First-principles data

harmonic transition-state theory on r²SCAN+rVV10//rev-vdW-DF2 run on dissociation of adsorbed CH2C into adsorbed CHC and H on Mo/Si-terminated tetragonal MoSi2(110) (remark: the same calculation in rev-vdW-DF2 missed its lab check on barriers; a much lower path may exist) finished: base-10 logarithm of the forward reaction rate constant in s⁻¹ at 200 °C = -3.3, base-10 logarithm of the forward reaction rate constant in s⁻¹ at 300 °C = -0.4, base-10 logarithm of the forward reaction rate constant in s⁻¹ at 400 °C = 1.6, 300 °C reverse rate constant per site at unit coverages, log10(k/s⁻¹) = 6.0
HSE06 run on w-AlN, aluminum vacancy complexed with silicon substituting for aluminum, charge 0, spin 1, about C1 symmetry, nucleus: Al with 4 N at 1.87 to 1.90 Å, 1.87 Å from the atom with the most spin (remark: the isotropic part lacks core polarization) finished: a_iso(²⁷Al) = -14.2 MHz, ²⁷Al anisotropic hyperfine constant b (A∥ = a + 2b) = 0.51 MHz
RPBE//rev-vdW-DF2 run on the reaction CH3CH2I* → C2H5* + I* on Ru(0001) precovered with 1.3 dmbd per nm², 1.59 nm² cell, dmbd: 2,3-dimethylbutadiene (remark: not checked against measurements) finished: reaction energy at infinite separation of the adsorbed species = -1.15 eV
ωB97M-V/SMD//B3LYP-D4 run on breaking of the Si-O bond in a cluster model of SiO2, Si(OSiH3)2(OCH3)-OSiH3, on reaction with H3PO4 in the aqueous phase, 3 further explicit waters, etchant at 1 mol/L, an alternative to the lowest path found, associative path (remark: this method missed its lab check) finished: Gibbs energy of activation at 25 °C taken as the largest increase from the reactants or any preceding minimum = 74.0 kJ mol⁻¹
transition-state theory on ωB97M-V//r²SCAN+rVV10 with a CCSD(T) cluster correction run on hydroxylated (101) surface of α-cristobalite SiO2 with 4.9 single silanol groups nm⁻², etch step (*O)3Si(OH) + HF(g) + H2O(g) → (*O)3SiF + H2O(g) + H2O(g) (HF replacing OH, with H2O as the proton's relay), 1.63 nm² cell (remark: r2SCAN+rVV10 missed its lab check on barriers; a lower path may exist) finished: log10 of the rate coefficient in s⁻¹ for crossing the activation barrier from the adsorbed state, 25 °C = -5.4, log10 of the rate coefficient in s⁻¹ for crossing the activation barrier from the adsorbed state, 250 °C = 3.1, log10 of the rate coefficient in s⁻¹ for crossing the activation barrier from the adsorbed state, 600 °C = 7.7
transition-state theory with Eckart tunneling on ωB97M-V//ωB97X-D3(BJ) run on homogeneous gas reaction Al(C2H5)3 + H → Al(C2H4)(C2H5)2 + H2 (abstraction by H) finished: decadic logarithm of the fraction of reactive collisions in the infinite-pressure limit at 100 °C = -4.1, decadic logarithm of the fraction of reactive collisions in the infinite-pressure limit at 200 °C = -3.8, decadic logarithm of the fraction of reactive collisions in the infinite-pressure limit at 300 °C = -3.6, decadic logarithm of the fraction of reactive collisions in the infinite-pressure limit at 400 °C = -3.4
binary-encounter-Bethe (BEB) theory on G0W0 levels//ωB97X-D3(BJ) run on gaseous PbH, name: lead monohydride (remark: not checked against measurements; too low, as an outer core shell is left out) finished: electron collisional ionisation rate coefficient in a Maxwellian plasma with kT_e = 2 eV = 1.2e-15 m³/s, electron collisional ionisation rate coefficient in a Maxwellian plasma with kT_e = 3 eV = 5.6e-15 m³/s, electron collisional ionisation rate coefficient in a Maxwellian plasma with kT_e = 5 eV = 2.2e-14 m³/s, electron collisional ionisation rate coefficient in a Maxwellian plasma with kT_e = 10 eV = 7e-14 m³/s
r²SCAN+rVV10 with HSE06 band edges run on ordered AlSb0.75As0.25 (P-43m), hydrogen at an interstitial site, an ordered alloy, with the pure elements as reservoirs (remark: a lower state may be missing; not checked against measurements) finished: defect formation enthalpy with the Fermi energy at midgap = 1.09 eV, ground-state defect charge for EF − EV = Eg/2 = -1 e
r²SCAN+rVV10 run on BCl3 adsorbed on H-terminated 4H-SiC(000-1), with one H on each top C atom, coverage 1.02 per nm², intact finished: Q_Bader(adsorbate), net = -0.01 e, vacuum energy level shift on adsorption = -0.01 eV
r2SCAN run on amorphous In-Ga-Zn oxide (In:Ga:Zn = 5:1:6), O atom (neighbours Zn at 1.91 Å (which has 4 O), Zn at 2.06 Å (4 O), Zn at 2.07 Å (4 O), In at 2.14 Å (2 O); 3.1 Å from the defect) at an O vacancy holding one H (charge 0; as H on metal; the missing O was bonded to 2 In and 2 Zn; nearest metals In at 1.6 Å, In at 2.1 Å, Zn at 2.3 Å, Zn at 3.1 Å and Zn at 3.5 Å) (remark: not checked against measurements; a learned potential made the glass; it may ionize in a larger cell; this form is never the stable one in HSE06) finished: contact hyperfine parameter for O-17 = -48.6 MHz, ¹⁷O hyperfine coupling Axx (smallest-magnitude principal value) = -38.0 MHz, intermediate-magnitude ¹⁷O A-tensor principal component = -38.2 MHz, ¹⁷O hyperfine tensor eigenvalue of greatest magnitude = -69.6 MHz
rev-vdW-DF2 run on bare m-HfO2(-111), band of the C-H stretch of CH3 bonded to N (the higher in wavenumber of 2 such; one mode per cell) at the reacting site after the step SiMe2(NMe2)2 → SiMe2(NMe2)* + NMe2*, 1.3 nm² cell (remark: not checked against measurements; the product may have lower forms) finished: IR intensity per cell with the field normal to the surface = 0.5 km/mol
PBEsol on HSE06 geometries run on hexagonal GaN, germanium substituting for gallium complexed with iron substituting for gallium, charge +1, spin 5/2, about Cs symmetry, nucleus: Ga with 4 N at 1.95 Å, 3.19 Å from the atom with the most spin (remark: the isotropic part lacks core polarization) finished: Fermi contact term for ⁶⁹Ga = 8.58 MHz, anisotropic part (A∥ − a_iso)/2 of the ⁶⁹Ga hyperfine interaction = 1.49 MHz
HSE06 run on alpha-Al2O3 (R-3c), Pt on Al's site, net spin 1 μB at charge -4 and 0 μB at charge -5 (remark: it has rearranged away from the named sites; one charge is never the lowest (negative U); the same atoms are lower as another defect; an unsure charge correction) finished: charge-state transition level (5-/4-) referenced to the VBM = 6.71 eV, charge-state transition level (5-/4-) under the CBM = 1.41 eV
RPBE//r²SCAN+rVV10 run on InP(110) + 5.4 Br/nm² (adsorbed on the bare surface), removal of one surface atom as PBr3(g), 1.47 nm² cell (remark: not checked against measurements; a rebuilt layer, which a real surface needn't reach; an upper bound) finished: E_removal (easiest site found, any ligands from the surface) = 2.61 eV
HSE06 run on vacancy on the P site near the interface of HfO2 and In-terminated InP (001), 2.0 Å into the InP from interface 2, the lower cation-terminated (001) face of InP against HfO2, at a site bonded to 4 In (remark: one site in one model; includes a wider rearrangement of the stack; this method missed its lab check) finished: 0/-1 CTL referenced to the VBM of amorphous HfO2 = 2.72 eV, trap level (0/-1) below EC of a-HfO2 = 2.84 eV
r²SCAN with half a core hole run on amorphous In-Ga-Zn oxide (In:Ga:Zn = 3:1:1), O atom (of a hydroxyl; neighbours In at 2.18 Å (which has 6 O), In at 2.23 Å (5 O), In at 2.32 Å (5 O); H at 0.998 Å; 1.0 Å from the defect) at interstitial H (charge +1; as a hydroxyl; nearest metals In at 2.6 Å, Ga at 2.7 Å, In at 2.7 Å, In at 2.9 Å and In at 3.0 Å), 1 eV broadening, energy scale calibrated to ZnO's measured peak (remark: not checked against measurements; a learned potential made the glass) finished: absolute height of the 1st of 3 peaks in the oxygen K-edge absorption spectrum = 0.85 Mb, maximum cross-section σ_max of O K-edge absorption peak 2 of 3 = 0.67 Mb, σ_abs at the 3rd of 3 O K-edge peaks = 1.55 Mb
harmonic transition-state theory on rev-vdW-DF2 run on reaction ScCp2Cl* → ScCpCl* + (Cp)* on Al/Sc-terminated Al3Sc(111) precovered with 6.9 CH3 per nm², 2.03 nm² cell (remark: this method missed its lab check on clean surfaces' barriers; the barrier may be far too high, as the path may not begin at the reactant's lowest pose; DFT didn't follow the whole path; may be too fast, as any rise to the separated fragments isn't counted) finished: base-10 logarithm of the forward reaction rate constant in s⁻¹ at 200 °C = -6.7, base-10 logarithm of the forward reaction rate constant in s⁻¹ at 300 °C = -3.4, base-10 logarithm of the forward reaction rate constant in s⁻¹ at 400 °C = -1.1, log10 of the reactive sticking coefficient at 300 °C, neglecting site blocking by the layer = -15.0
r²SCAN+rVV10 run on GeS2 in the amorphous state, reaction S-S + HCl → S-Cl + H-S of one molecule with one S-S bond, at one 2.06 Å bond picked as typical, with the attacked S bonded to 1 S and 1 Ge, and the leaving S to 1 S and 1 Ge at an angle of 95° to the bond (remark: a learned potential made the glass; other bonds change too; the highest of 2 saddles) finished: zero-point energy correction to the transition-state energy relative to the free gas and the empty glass = 0.00 eV
RPBE//rev-vdW-DF2 run on Ni(CH2CHCH2)2* → Ni(CH2CHCH2)(CH2CCH2)* + H* step on Ni-terminated δ-Ni2Si(100), indexed with b < a < c, at an Cl precoverage of 5.7 nm⁻², 1.05 nm² cell (remark: the layer rearranges into a higher form than its reference, and a lower one may exist; DFT didn't follow the whole path; the reactant is unbound in this method, so this means little) finished: activation energy from the adsorbed reactant = 1.21 eV
LDA on r²SCAN+rVV10 geometries run on Pca2_1 ZrO2 (001) slab in vacuum (6 cation layers), polar axis c, 1×2 cell, with 2 × (OH⁻ added on the positive face and H⁺ added on the negative face), doped with 2 La for Zr and 1 O vacancy per 53 Å² cell, dopants in the outermost cation layer at the polarization's negative face (remark: not checked against measurements; sensitive to the arrangement of H) finished: doping-induced change in the vacuum level difference (positive polar surface minus negative polar surface) = 0.44 eV
r²SCAN+rVV10 run on single Na adatom on NH-covered TiN(111) (θ_NH = 1 ML, occupying the next N layer's sites) (remark: an idealized termination) finished: minimum adatom–H distance at the TS of the lowest-barrier hop = 2.28 angstrom, Δz from the clean surface's topmost atom, at the saddle point of the hop with the lowest activation energy = 0.72 angstrom, Bader charge at the saddle point of the lowest-barrier hop = 0.83 e, adatom local spin magnetic moment, magnitude, by Hirshfeld analysis at the saddle of the minimum-barrier hop = 0.00 μB
r2SCAN run on GaSb (F-43m), C on Sb's site at the Ga core of the 30° Shockley partial, Burgers vector 1/6⟨112⟩, line along ⟨110⟩, glide plane (111), core structure: glide set, with its core atoms paired along the line, one defect per 17.3 Å of line finished: distance between C and its closest neighboring atom at the core, charge -1 = 2.04 angstrom, net atomic charge of C at the dislocation core from Löwdin population analysis, charge state -1 = -0.72 e, lowest-energy site to core center distance (q = -1) = 6.7 angstrom, excess Voronoi volume of its most stable site in the clean dislocation core, for charge state -1 = -2.5 %
rev-vdW-DF2 run on reaction Rh(MeCp)(chd)* → Rh(MeCp)* + chd* on Rh(111) precovered with 7.6 O per nm², 1.57 nm² cell, chd: 1,3-cyclohexadiene (remark: this method missed its lab check on clean surfaces' barriers; the layer has a lower arrangement that the search missed; the search may have missed a lower arrangement of the layer; DFT didn't follow the whole path; it binds differently on the clean surface; the clean surface's value is doubtful) finished: ΔETS relative to the clean surface (gas-phase reference for both) = -0.04 eV
HSE06 on r²SCAN geometries run on amorphous 3:2:1 indium-gallium-zinc oxide, O atom (bonded to 3 In and 1 Ga; 3.18 Å from the defect) at an O vacancy (charge 0; the missing O was bonded to 1 In, 1 Ga and 2 Zn; nearest metals In at 1.7 Å, Zn at 1.9 Å, Zn at 2.2 Å, Ga at 2.6 Å and In at 3.6 Å) (remark: such values missed their lab check; a learned potential made the glass; includes a lasting rearrangement of the glass) finished: ¹⁷O NMR quadrupolar coupling parameter C_Q = 3.16 MHz
HSE06 run on rutile TiO2 (P42/mnm), mercury substituting for titanium, net spin 1 μB at charge -1 and 0 μB at charge -2 (remark: one charge is never the lowest (negative U); depends on the cell's size; such values missed their lab check) finished: full width at half maximum of the emission band at 0 K for electron capture at charge -1 = 0.49 eV
r²SCAN+rVV10 on rev-vdW-DF2 geometries run on adsorbate-free Ag(111) surface, ordered monolayer of the amine C8H19N (R-NH2 → RNH2*, R = octyl), 5.56 molecules per nm², 2 per cell (remark: this kind of calculation missed its lab check; such changes were mostly too negative; not every molecule is bonded to the surface) finished: overlayer-induced change in work function ΔW = -1.78 eV
HSE06 run on wurtzite-type GaN with zinc substituted on 37.5% and molybdenum on 12.5% of the cation sites, stress-free, one quasi-random Ga24Zn18Mo6N48 cell (remark: this method missed its lab check; only r2SCAN+rVV10 found the lowest electronic state) finished: calculated band gap (counting any defect levels) = 0.66 eV
r²SCAN+rVV10//rev-vdW-DF2 run on the reaction PH3* → PH2* + H* on Cu(111) (remark: not checked against measurements) finished: reaction energy at infinite separation of the adsorbed species = -0.36 eV
r²SCAN+rVV10 with HSE06 band edges run on monoclinic As2Se3, tellurium substituting for selenium, on the 4e site with 2 As neighbours at a mean 2.45 Å (remark: a further charge may be stable) finished: single stable charge state of the dopant = 0.00 e
rev-vdW-DF2 run on reaction MoCp2Cl2* → MoCpCl2* + (Cp)* on Mo(110) precovered with 11.4 H per nm², 1.75 nm² cell (remark: this method missed its lab check on clean surfaces' barriers; any barrier to entering the layer is left out; DFT didn't follow the whole path) finished: ETS relative to the gas-phase reactant = -1.01 eV
HSE06 run on rhombohedral LaAlO3 (R-3c), Sb on Al's site, net spin 1 μB at charge +1 and 0 μB at charge 0 (remark: one charge is never the lowest (negative U); such values missed their lab check) finished: FWHM at 0 K of the luminescence from hole capture by a centre of charge 0 = 0.56 eV
r2SCAN run on O vacancy with 2 La substituting for 2 neighboring Hf near the a-HfO2/a-SiO2 interface, 2.7 Å into the amorphous HfO2 from interface 1 (remark: one site in one model; the glass itself may hold the carrier; includes a wider rearrangement of the stack; the same calculation in HSE06 missed its lab check) finished: 0/-1 CTL referenced to the VBM of amorphous HfO2 = 4.09 eV